Calculated properties

A neutral missing As atom (site 1 of 4) in Al₃As₂Sb [#1] (24-atom supercell, referenced to the pure elements) was studied in PBEsol, where its formation energy equals 3.5 eV.
Within HSE06, a neutral Zr-on-Ag antisite in ZrAgZn2 [P4/mmm] (32-atom cell, from the pure elements) (remark: doubtful: it includes the strain energy of another functional's geometry) is found to have a formation energy of 0.3 eV.
Within N12, a neutral Ag vacancy (next to 8 Ag and 4 Al) in Ag3Al [C2/c] (32-atom cell, Ag-rich) (remark: doubtful: it includes the strain energy of another functional's geometry) is found to have a formation energy of 1.1 eV.
Within r2SCAN, a neutral Sc vacancy in ScRhCu2 [P4/mmm] (32-atom cell, from the pure elements) is found to have a formation energy of 3.3 eV.
A neutral missing Sr atom in Ga₅Sr₆N [#167] (24-atom supercell, referenced to the pure elements) was studied in HSE06 (remark: doubtful: it includes the strain energy of another functional's geometry), where its formation energy equals 1.6 eV.
A neutral missing S atom in NiPS [#29] (24-atom supercell, referenced to the pure elements) was studied in PBEsol, where its formation energy equals 2.0 eV.
Within PET-OMat-S (machine-learned potential), neutral As on the Al site (next to 2 As and 2 Sb) in Al₃InAs₃Sb [#5] (48-atom supercell, referenced to the pure elements) is found to have a formation energy of 1.6 eV.
A neutral Cu vacancy (site 3 of 3) in Sc3Cu2Zn [P-3m1] (36-atom cell, from the pure elements) was studied in SevenNet-0 (machine-learned potential), where its formation energy equals 1.0 eV.
Neutral Zn on the Ga site in GaZnNO [#26] (32-atom supercell, referenced to the pure elements) was studied in PBEsol, where its formation energy equals 2.5 eV.
Neutral Te on the Se site (3-fold site) in Ge₃SSeTe [#1] (36-atom supercell, referenced to the pure elements) was studied in HSE06 (remark: doubtful: it includes the strain energy of another functional's geometry), where its formation energy equals 0.3 eV.
Within r²SCAN+D3(BJ), a neutral Zn vacancy (next to 3 Sc and 6 Zn) in ScZn2 [P-62m] (27-atom cell, Sc-rich) is found to have a formation energy of 0.7 eV.
Within PET-MAD-S 1.6 (machine-learned potential), a neutral Cu vacancy (site 2 of 2) in NbCu2 [P63/mmc] (36-atom cell, Cu-rich) is found to have a formation energy of 2.1 eV.
Neutral Ca on the Sn site in SnInLaCa [#216] (32-atom supercell, referenced to the pure elements) was studied in r²SCAN+SOC (remark: doubtful), where its formation energy equals 0.6 eV.
A neutral missing Ga atom in Al₃GaP₃Sb [#156] (32-atom supercell, referenced to the pure elements) was studied in HSE06 (remark: doubtful: it includes the strain energy of another functional's geometry), where its formation energy equals 4.2 eV.
Within PET-OMat-S (machine-learned potential), a neutral Sc vacancy in Sc2Zn2Sn [P4/mbm] (30-atom cell, from the pure elements) is found to have a formation energy of 2.4 eV.
A neutral Ba vacancy in BaMgAuAg [R3m] (32-atom cell, from the pure elements) was studied in HSE06 (remark: doubtful: it includes the strain energy of another functional's geometry), where its formation energy equals 2.4 eV.
A neutral P vacancy (site 3 of 4) in In2Ga5P4As3 [Cm] (28-atom cell, from the pure elements) was studied in HSE06 (remark: doubtful: it includes the strain energy of another functional's geometry), where its formation energy equals 4.0 eV.
Within MACE-MPA-0 (machine-learned potential), a neutral B interstitial defect in Co₇PdSi₂Ge₂ [#6] (24-atom supercell, referenced to the pure elements) is found to have a formation energy of 1.0 eV.
Neutral As on the Zr site in Ti₂ZrHfAs₂ [#107] (30-atom supercell, referenced to the pure elements) was studied in PET-OMat-S (machine-learned potential), where its formation energy equals 3.2 eV.
Neutral Bi on the Pd site (site 7 of 7) in BiCuPd₁₄ [#38] (32-atom supercell, referenced to the pure elements) was studied in vdW-DF3-opt1 (remark: doubtful: it includes the strain energy of another functional's geometry), where its formation energy equals -0.6 eV.
Within r2SCAN, a neutral O interstitial defect in In₂AsSb [#26] (32-atom supercell, referenced to the pure elements) is found to have a formation energy of -1.1 eV.
A neutral B interstitial in Sc2Pd2Ag [P4/mbm] (30-atom cell, from the pure elements) was studied in HSE06 (remark: doubtful: it includes the strain energy of another functional's geometry), where its formation energy equals 1.1 eV.
Within PET-OMat-S (machine-learned potential), a neutral missing Ta atom in W₃Ta₂C₅ [#38] (30-atom supercell, referenced to the pure elements) is found to have a formation energy of 6.0 eV.
Neutral Sc on the Y site (site 3 of 4) in ScYN₂ [#25] (32-atom supercell, referenced to the pure elements) was studied in mBEEF (remark: doubtful: it includes the strain energy of another functional's geometry), where its formation energy equals -0.3 eV.